Simulation summary

Crystal & Space group & System & Method & Remark & Electronic DOS in a window of about ±0.4 eV centered on the Fermi energy [states/eV per atom] & DOS spin polarization near E_F [%] & net spin magnetisation per cell [Bohr magnetons] & Maximum local spin moment [Bohr magnetons] \\
\hline
SrCu2O3 & Cmmm & Co substituting for Cu, 12.5% Co & r2SCAN meta-GGA & doubtful: the cells may be in different spin or electronic states, so their differences needn't come from the stated change & 0.178 & 12.12 & 3.129 & 1.916 \\